{"formula": "Y2Si3O3N4", "sg": "P21, no. 4", "case": "hydrogen at an interstitial site (H(i))", "xc": "the study of a defect in DD-RSH-CAM (with r2SCAN+rVV10's lattice and size correction)", "DD-RSH-CAM donor level of Hi below the conduction band minimum [eV]": 1.99, "DD-RSH-CAM acceptor transition level of the defect relative to the valence band maximum [eV]": 3.64, "distance of the deepest charge transition level from the closer band edge, calculated with DD-RSH-CAM [eV]": 1.99, "DD-RSH-CAM defect formation energy of the +1 hydrogen interstitial at the valence band edge (relative to gaseous H2) [eV]": -1.89}